Calculated properties

Crystal; Space group; System; Method; Remark; Result
bare Si(100), with buckled dimers (p(2×2)); -; "surface Si atom (bonded to 3 Si, and to C of the adsorbate; 0.3 Å below the adsorbate-free surface's top heavy atom) beside reacted BMe3 (split into C2H6B (on Si) and CH3 (on Si)), coverage 0.85 per nm²"; r2SCAN on r2SCAN+rVV10 geometries; other products may be lower; "ground-state partial charge on Si from Bader analysis 0.77 e; final-state Bader charge of Si, including the core-hole charge -0.63 e"
TaRuB; Pmma; r2SCAN structure, axes b < c < a; r2SCAN + spin-orbit coupling + Boltzmann transport with a constant mean free path; not checked against measurements; "transverse orbital magnetoresistance Δρ/ρ at Bλ = 100 T nm (averaged over three axes) 2.2 %; transverse orbital magnetoresistance Δρ/ρ at Bλ = 1000 T nm (averaged over three axes) 66 %; orbital magnetoresistance with field parallel to current (average of three axes, B times mean free path = 100 T nm) 0.73 %; orbital magnetoresistance with field parallel to current (average of three axes, B times mean free path = 1000 T nm) 10 %"
fluorine–tin neutral-atom pair in isolation; -; lowest electronic state found, relative to the separated-atom limit; scalar-relativistic MP2; not checked against measurements; "pair interaction energy at an interatomic distance of 0.5 Å 902.7 eV; pair interaction energy at an interatomic distance of 0.6 Å 506.1 eV; pair interaction energy at an interatomic distance of 0.7 Å 298.9 eV; pair interaction energy at an interatomic distance of 0.8 Å 184.8 eV; pair interaction energy at an interatomic distance of 0.9 Å 117.2 eV; pair interaction energy at an interatomic distance of 1 Å 73.25 eV"
the gas-phase reaction Zn(acac)2 → Zn(acac) + acac; -; acac: acetylacetonato; ωB97M(2)//PBE0-D3(BJ); not checked against measurements; bond strength as the dissociation enthalpy at T = 298 K 420.2 kJ mol⁻¹